Computed values

1. MnPt3 (space group P4/mmm), +1.6% biaxial strain in the (001) plane: DFT-PBEsol (remark: doubtful) energy relative to the unstrained cell 7.163 meV/atom
2. CoPt2Ni9 (space group P4/mmm), +1.6% uniaxial strain along [100], other dimensions held: SevenNet-0 (machine-learned potential) energy relative to the unstrained cell 2.566 meV/atom, uniaxial stress, positive in tension 4.354 GPa
3. eta-AuSn4 (space group Ccce), +1% isotropic strain within the (001) plane: PET-MAD-S 1.6 (machine-learned potential) energy relative to the unstrained cell 1.199 meV/atom, mean in-plane stress, positive in tension 0.742 GPa
4. Zn2Si2PSb2As (space group C2), +1.5% biaxial strain in the (001) plane: CHGNet 0.3.0+D3(BJ) (machine-learned potential) energy relative to the unstrained cell 0.610 meV/atom, mean in-plane stress, positive in tension 0.343 GPa
5. chalcopyrite ZnSnP2 (space group I-42d), +3% biaxial strain in the (110) plane, other dimensions held: SG4 energy relative to the unstrained cell 20.43 meV/atom, mean in-plane stress, positive in tension 4.708 GPa
6. CrV3P4 (space group Pm), -2% isotropic strain within the (001) plane: DFT-HSE06 energy relative to the unstrained cell 10.44 meV/atom, mean in-plane stress, positive in tension -6.894 GPa
7. zircon-type scandium vanadate, +3% isotropic strain within the (001) plane: DFT-r2SCAN energy relative to the unstrained cell 16.25 meV/atom, mean in-plane stress, positive in tension 7.141 GPa
8. Ta2SnSe4 (space group Imm2), (100) in-plane biaxial strain of +3.6%, no out-of-plane cell relaxation: SevenNet-0 (machine-learned potential) energy relative to the unstrained cell 16.79 meV/atom, mean in-plane stress, positive in tension 2.647 GPa
9. Si2C3 (space group Imma), +0.8% isotropic strain within the (010) plane: r2SCAN+D3(BJ)-ATM energy relative to the unstrained cell 2.703 meV/atom, mean in-plane stress, positive in tension 4.890 GPa
10. CsHgNO3Cl2 (space group P63/mmc), (10-10) in-plane biaxial strain of +1%, no out-of-plane cell relaxation: DFT-r2SCAN energy relative to the unstrained cell 0.056 meV/atom, mean in-plane stress, positive in tension 0.320 GPa
11. MnFe4Al3 (space group P4/mmm), -2% [001] uniaxial strain: DFT (LDA) (remark: doubtful) energy relative to the unstrained cell 3.185 meV/atom, uniaxial stress, positive in tension -4.853 GPa
12. CV2 (space group P-3m1), -2.4% [0001] uniaxial strain: PET-MAD-S 1.6 (machine-learned potential) energy relative to the unstrained cell 7.882 meV/atom, uniaxial stress, positive in tension -10.05 GPa
13. Ti2CuAl (space group P21/m), -2.4% [100] uniaxial strain: EAM (force field) energy relative to the unstrained cell 0.730 meV/atom, uniaxial stress, positive in tension -0.632 GPa
14. In6GaAlN8 (space group P3m1), -1.2% biaxial strain in the (0001) plane: PET-OMat-S (machine-learned potential) energy relative to the unstrained cell 3.660 meV/atom, mean in-plane stress, positive in tension -3.368 GPa
15. C2H6Cl5TaTe (space group Cmc21), +3.6% shear strain between [010] and [001]: rVV10 energy relative to the unstrained cell 0.465 meV/atom, shear stress 0.238 GPa
16. In5AlP5Sb (space group Pmm2), +1% [100] uniaxial strain: GFN1-xTB (tight binding) energy relative to the unstrained cell 0.509 meV/atom, uniaxial stress, positive in tension 0.637 GPa